Formula & Space group & Case & Theory & Remark & Result \\
\hline
Mg substituting for Hf at the 180° domain wall on (100) in ferroelectric orthorhombic (Pca2_1) Hf$_{0.5}$Zr$_{0.5}$O$_{2}$ & - & tetragonal distortion reversed and polar layers not offset, cation ordering in planes alternating along c, charge -2, defect at fractional (0, 0, 0) of the non-polar parent cell, one defect per 51 Å² of wall, wall migrating with O moving across the cation plane & LDA on r2SCAN+rVV10 geometries & not checked against measurements & energy barrier for moving the defect-free domain wall over the same wall area 0.138 eV \\
cubic Y$_{2}$O$_{3}$ & - & Al–Si complex (Al$_{Y}$–Si$_{Y}$), charge 0, spin 1/2, on the Y site with 6 O at a mean 2.28 Å and the Y site with 6 O at a mean 2.28 Å, about C1 symmetry, nucleus: O with 4 Y at 2.22 to 2.37 Å, 2.37 Å from the atom with the most spin & HSE06 & this charge is never the stable one & ¹⁷O A-tensor eigenvalue of smallest magnitude -13.6 MHz; ¹⁷O A-tensor eigenvalue of intermediate magnitude -14.0 MHz; ¹⁷O principal hyperfine coupling constant (largest in magnitude) -22.8 MHz; A$_{iso}$^core(¹⁷O) 1.89 MHz \\
aluminum phosphide (AlP) & F-43m, no. 216 & zinc on the aluminum sublattice at the Al-core 30° Shockley partial dislocation, Burgers vector 1/6⟨112⟩, line along ⟨110⟩, glide plane (111), core structure: glide set, with its core atoms paired along the line, one defect per 15.5 Å of line & r2SCAN & this method missed its lab check in Si; includes the potential of a charged line, which depends on the cell & binding energy of the defect to the dislocation, positive for attraction, Fermi level 55% of the way from VBM to CBM, charge state +1 at the core vs -1 in the bulk 1.10 eV; binding energy to the dislocation in charge state -1 (positive = attractive) -0.04 eV \\
BN & F-43m, no. 216 & N on the B site (N$_{B}$), charge -1, spin 1/2, about Cs symmetry, nucleus: N with 1 N at 1.43 Å and 3 B at 1.54 to 1.61 Å, 2.87 Å from the atom with the most spin, mean of 2 alike & DD-PBE0 on HSE06 geometries & - & a$_{iso}$(¹⁴N) 4.59 MHz; axial part b of the ¹⁴N hyperfine interaction (A∥ = a$_{iso}$ + 2b) 2.97 MHz; ¹⁴N nuclear quadrupole coupling constant 3.76 MHz; net spin within the atom's Voronoi cell 0.040 electrons \\
amorphous SiO2 with 1.4 free OH per nm² & - & etch step (*O)2Si(OH)2 + H2O(g) → (*O)Si(OH)3 + *OH (H2O breaking the Si-O back bond, with a neighbouring group of the surface as the proton's relay; once the site has reacted with 1 H2O), at the Si that starts bonded to O at 1.61, O at 1.62, O at 1.63 and O at 1.63 Å, whose 1.63 Å bond breaks, 1.45 nm² cell & transition-state theory on RPBE//r2SCAN+rVV10 & r2SCAN+rVV10 missed its lab check on barriers; one patch of a glass that a learned potential made; one site of one small amorphous model; the surface is metastable, as it has a lower form & log10 of the reaction rate per free site in s⁻¹ from the gas phase at 1 Torr and 25 °C -34.2; log10 of the reaction rate per free site in s⁻¹ from the gas phase at 1 Torr and 250 °C -18.7; log10 of the reaction rate per free site in s⁻¹ from the gas phase at 1 Torr and 600 °C -10.4 \\
the second intermediate in the aqueous cleavage of the Si-B bond of SiF3-BH3⁻ (a cluster model of boron-doped silicon) by HF & - & 3 further explicit waters, etchant at 1 mol/L, associative path; at this point: adduct & ωB97M-V/SMD//B3LYP-D4 & - & WBI(Si–B_leaving) 0.36; intrinsic atomic orbital (IAO) charge on the Si center 1.98 e; partial charge on the leaving boron from intrinsic atomic orbital analysis -0.31 e \\
normal C-O bond in the near-interface region of the SiO$_{2}$/4H-SiC(1-100) stack & - & 0.4 Å into the amorphous SiO2 from interface 1, total charge 0, reaction: C-O + H2 → C-H + H-O & RPBE + transition-state theory with a kT/h prefactor & one path at one site in one model; may include a change elsewhere in the stack; not checked against measurements & lg(k$_{f}$/s⁻¹), ZPE-corrected, at 125 °C -16.9; lg(k$_{f}$/s⁻¹), ZPE-corrected, at 400 °C -4.5; log10 k_−1 (k_−1 in s⁻¹, reverse step, ZPE-corrected) at 125 °C -34.3; log10 k_−1 (k_−1 in s⁻¹, reverse step, ZPE-corrected) at 400 °C -14.8 \\
step TiBr$_{4}$* + SiI$_{3}$* → TiBr$_{3}$* + SiBrI$_{3}$* on the Si-terminated (021) facet of C49-TiSi$_{2}$ (axes a < c < b) & - & - & r2SCAN+rVV10//rev-vdW-DF2 & this method puts whole depositions too far uphill; an adsorbed state has a lower form, perhaps behind a barrier; the surface itself rearranges; an adsorbate has partly split & reaction energy E$_{rxn}$, non-interacting separate adsorbates 0.08 eV \\
ordered Hf$_{0.5}$Zr$_{0.5}$O$_{2}$ & Pc, no. 7 & Si–Ta complex (Si$_{Hf}$–Ta$_{Hf}$), polar orthorhombic phase, Hf and Zr in alternate (001) planes, charge 0, spin 1/2, about C1 symmetry, nucleus: O with 1 Ta at 2.10 Å, 2 Zr at 2.15 to 2.20 Å and 1 Hf at 2.26 Å, 2.1 Å from the atom with the most spin & PBEsol on HSE06 geometries & this charge is never the stable one & ¹⁷O isotropic hyperfine coupling constant 1.59 MHz; anisotropic part b of the ¹⁷O hyperfine interaction (A∥ = a$_{iso}$ + 2b) -3.27 MHz; net spin within the atom's Voronoi cell 0.040 electrons \\
Si(100)-(2×1), with one H on each dimer atom & - & band of the bend of SiH bonded to three Si (10 modes per cell) at the reacting site before the step Si-H* + Ir(acac)3 → Si-Ir(acac)2* + Hacac, 1.2 nm² cell & PBEsol & - & intensity-weighted average harmonic wavenumber 585 1/cm \\
atomic F adsorbed on Ir(100) & - & - & r2SCAN+rVV10//rev-vdW-DF2 & the same calculation in rev-vdW-DF2 missed its lab check & binding energy to the surface (negative if bound) -3.84 eV; formation energy relative to HF(g) and H$_{2}$(g) -0.17 eV \\
InGaZnO$_{4}$ (amorphous, low density, 5.53 g/cm³) & - & O atom (bonded to 1 In, 2 Ga and 1 Zn; 3.01 Å from the defect) at interstitial H (charge -1; as H on metal; nearest metals Ga at 1.5 Å, Ga at 2.7 Å, Ga at 2.8 Å, Ga at 3.2 Å and Zn at 3.3 Å) & r2SCAN & such values missed their lab check; a learned potential made the glass; usually not the lowest form at this charge; includes a lasting rearrangement of the glass & C_Q(¹⁷O) 2.23 MHz; asymmetry parameter of the nuclear quadrupole interaction 0.79 \\